r²SCAN on HSE06 geometries run on monoclinic HfO2 in P21/c, Li at an interstitial site, charge 0, spin 1/2, about C1 symmetry, nucleus: Hf with 7 O at 2.05 to 2.26 Å and 1 Li at 2.43 Å, with the most spin (remark: hardly checked against measurements for such a metal; this charge is never the stable one; the orbital term is left out, and may be large; the isotropic part lacks core polarization) finished: isotropic hyperfine coupling constant of ¹⁷⁷Hf = -13.8 MHz, ¹⁷⁷Hf anisotropic hyperfine parameter b (A∥ = a + 2b) = 6.20 MHz